DFT results

formula, space group, system, method, result
orthorhombic Fe-Cu-Sn compound Fe₂CuSn₂, Pmma, -, r2SCAN, shear modulus 55 GPa; Young's modulus 139 GPa
H-LaBO₃, P2₁/m, -, r2SCAN, bulk modulus 111 GPa
orthorhombic scandium chromium carbide (Sc₃CrC₄), Immm, -, r2SCAN, density 4.23 g/cm³; energy above competing phases -32 meV/atom; cohesive energy 6.30 eV/atom; states at Fermi level 0.07 per eV per atom
tetragonal calcium lead telluride (CaPbTe₂), P4/mmm, (001) surface, r2SCAN+rVV10, surface energy 0.40 J/m²
orthorhombic Mn-Ir compound Mn₂Ir, Cmcm, -, r2SCAN, magnetic moment 0.00 μB per atom
tetragonal Y-Co-In compound YCoIn₅, P4/mmm, -, r2SCAN, formation energy -0.30 eV per atom
monoclinic platinum tin antimonide (Pt₂SnSb₃), Pm, (110) surface, r2SCAN, surface energy 0.83 J/m²
triclinic barium vanadium oxide (Ba₂V₂O₇), P-1, -, r2SCAN+U, formation energy -2.96 eV per atom
cubic iron aluminum boride (Fe₁₀AlB₃), Fm-3m, -, r2SCAN, density 6.82 g/cm³; energy above competing phases 90 meV/atom; cohesive energy 5.04 eV/atom; states at Fermi level 0.44 per eV per atom
tetragonal AgIn₃As₂S₂, P-4m2, -, r2SCAN+rVV10, formation energy -0.43 eV per atom
rhombohedral zinc indium tin oxide (ZnIn₂SnO₆), R3, -, derived from AFQMC on cohesion (with the RPA's size correction), correlation contribution to the cohesive energy 2.00 eV per atom
tetragonal Rh-Pt compound RhPt₅, P4/mmm, -, r2SCAN, density 19.79 g/cm³; energy above competing phases 3 meV/atom; cohesive energy 5.65 eV/atom; states at Fermi level 1.47 per eV per atom